BaTiO₃/BaZrO₃ superlattice (perovskite structure, (001) orientation), period of 2 + 2 cation planes, relaxed to zero stress by LDA (remark: not checked against measurements) → E − 0.5 E(perovskite BaTiO₃) − 0.5 E(perovskite BaZrO₃) 47.9 meV per formula unit
the sublimation In2(C5H10N)2(Me)4(s) → In2(C5H10N)2(Me)4(g) (C5H10N has SMILES [NH-]C1CCCC1), molecular crystal, space group P21, hypothetical packing copied from the Al analogue by rev-vdW-DF2 (remark: this method missed its lab check on differences between like compounds; the real compound may be bridged, and far less volatile; this functional's sublimation energies depend on the pseudopotentials) → static sublimation energy without vibrational contributions 127.3 kJ mol⁻¹, enthalpy change on sublimation at 298 K 122.1 kJ mol⁻¹, energy required to separate the crystal into isolated molecules frozen at their crystal geometry 134.2 kJ mol⁻¹, intramolecular energy change on going from the crystal conformation to the relaxed gas-phase conformation -6.9 kJ mol⁻¹
cubic ruthenium monosilicide (Pm3̄m, No. 221), La substituting for Si, chemical potentials bounded by the elemental phases or spontaneous vacancy formation, competing compounds not considered by RPBE on r²SCAN geometries (remark: not checked against measurements) → dissolution energy of La from bulk La (Ru-rich) 2.54 eV, dissolution energy of La from bulk La (Si-rich) 3.01 eV
added Mn atom in a-Al₂O₃, charge state q = 0, lowest-energy site per supercell, averaged over supercells by DD-PBE0 on r²SCAN geometries (remark: not checked against measurements; a learned potential made the glass; an electronic state is unsure; this method may prefer other sites) → solution energy referenced to the isolated Mn atom -0.07 eV
amorphous In-Zn oxide (In:Zn = 1:2), Zn atom (bonded to 4 O; 3.97 Å from the defect) at an O vacancy (charge 0; the missing O was bonded to 2 In and 2 Zn; nearest metals Zn at 1.5 Å, Zn at 1.6 Å, In at 2.3 Å, In at 2.6 Å and Zn at 2.9 Å) by r2SCAN (remark: not checked against measurements; a learned potential made the glass; with the core hole its sign may differ) → initial-state Zn 1s core-level shift (CLS) from the mean Zn binding energy in the defect-free film 0.09 eV, Zn 1s binding energy shift without final-state effects, relative to the same atom in the absence of the defect -0.01 eV
reaction Rh(CH2CHCHCH2)(Cp)* → Rh(CH2CHCHCH2)* + (Cp)* on Rh(211) precovered with 7.3 CO per nm², periodic surface cell of 1.78 square nanometres by r²SCAN+rVV10//rev-vdW-DF2 (remark: the same calculation in rev-vdW-DF2 missed its lab check on clean surfaces' barriers; DFT didn't follow the whole path; the slab's lower magnetic state isn't used) → activation energy from the adsorbed reactant 1.87 eV, transition-state energy referenced to the vapour-phase reactant -1.75 eV
clean (001) surface of Si₀.₅Ge₀.₅, 2×1-reconstructed, band of the Si-Si stretch of SiH2 bonded to two Si (mixed with the Si-Si stretch of SiH3 bonded to Si; one mode per cell) at the reacting site after the step Si2H6(g) → Si2H5* + H* (at the two atoms of one dimer (bare Si and bare Si)), slab model with a cell area of 2.5 nm² by PBEsol (remark: the product may have lower forms) → harm. freq. 459 cm-1
the aqueous conversion of [Ge(H2PO4)(OH)(H2O)] (trigonal pyramidal, singlet, ligand bound by 1 phosphoryl O, protonated at phosphoryl O ×2) to [Ge(H2PO4)(OH)(H2O)2] (seesaw, singlet, ligand bound by 1 phosphoryl O, protonated at phosphoryl O ×2), balanced by liquid water; ligand, in any protonation state: phosphate by LC-ωPBE-D3(BJ)/SMD//B3LYP-D4 with no outer waters (remark: not checked against measurements) → standard-state Gibbs free energy change (25 °C) 18.8 kJ mol⁻¹